compound & symmetry & case & theory & remark & result \\
\hline
VPt4 & I4/m & (100) surface, 9.2 Å film & HSE & doubtful: it includes the strain energy of another functional's geometry & surface energy σ 2.3 J m⁻² \\
CaO4Cl2 & Ccce & free-standing 2D crystal, number of layers: 1 & HISS & - & calculated minimum direct energy gap 5.781 eV; hole eff. mass (directional harmonic avg.) 4.351 m_0 \\
Pd7Cu2 & P-31m & Zn_Cu defect, doped with 25% zinc & r²SCAN & - & unit-cell parameter a 4.738 Å; c 6.630 Å; mean dopant–neighbour distance over the 12 closest atoms 2.704 Å; relative variation of the volume per atom 0.498 % \\
Ga3NPSb & P3m1 & (11-20) surface, 3.7 Å film & r²SCAN+SOC & - & ionization potential 5.5 eV \\
Sr5InAl8 & R-3m & Ba_Sr defect (18-fold site), 1 of 20 replaced & HSE12 & - & DOS within ~0.4 eV of EF 0.340 states/eV per atom \\
purple plague (AuAl2) & Fm-3m & Ni substituting for Au, 1 in 8 & SOGGA11 & - & DOS within ~0.4 eV of EF 0.323 states/eV per atom \\
BaMgCu & P4/nmm & neutral V_Cu defect, pure-element reservoirs, 24-atom supercell & HSE & doubtful: it includes the strain energy of another functional's geometry & E_f 0.3 eV \\
Fe7Co2 & P-3m1 & (10-10) surface, 6.9 Å film & DFT-LDA & - & magnetic moment per atom 2.4 Bohr magnetons per atom \\